{"formula": "ZrO2 in the tetragonal P42/nmc structure with Pr replacing 18.8% of the cations, charge-balanced by vacancies on 4.69% of the O sites", "case": "no applied stress, one SQS realization with cell contents Zr26Pr6O61", "xc": "r2SCAN+rVV10", "remark": "this method missed its lab check; the tetragonal cell is distorted, and is tetragonal only on average; nearer to cubic than to tetragonal", "total energy relative to monoclinic [meV per formula unit]": -100.8}